First-principles data

Q: What does PBEsol on HSE06 geometries give for the As_N-V_Ga associate in hexagonal GaN (charge -2, spin 1/2, about Cs symmetry, nucleus: Ga with 4 N at 1.87 to 1.98 Å, 3.09 Å from the atom with the most spin, mean of 3 alike)?
A: The ⁶⁹Ga quadrupole coupling constant is -23.1 MHz and the integrated spin magnetization in the atom's Voronoi volume is 0.000 electrons.